Simulation summary

Q: What does r²SCAN give for SrSCl (space group Immm)?
A: The optical dielectric constant calculated with r2SCAN is 3.29.

Q: What does r²SCAN give for β-GaSe (space group P63/mmc)?
A: The optical dielectric constant calculated with r2SCAN is 7.09.
As measured, it has an electronic permittivity of 5.76 (hexagonal, along c).

Task: estimate the r²SCAN result for tetragonal SiS₂ (space group I4̄2d, No. 122).
Answer: optical dielectric constant calculated with r2SCAN 4.78

Q: What does r²SCAN give for In₂TeS₄ (space group P4₂/mcm, No. 132)?
A: The optical dielectric constant calculated with r2SCAN is 7.08.

Q: What does r²SCAN give for CdInAsS (space group R3m, No. 160)?
A: The optical dielectric constant calculated with r2SCAN is 8.55.

Q: What does r²SCAN give for Bi₃ScO₆ (space group R3̄, No. 148)?
A: The optical dielectric constant calculated with r2SCAN is 5.27.

Q: What does r²SCAN give for AgHgS (space group C2/m, No. 12)?
A: The optical dielectric constant calculated with r2SCAN is 8.35.

Task: estimate the r²SCAN result for Ga₄GeSb₂Te (space group I4̄2m, No. 121).
Answer: optical dielectric constant calculated with r2SCAN 14.49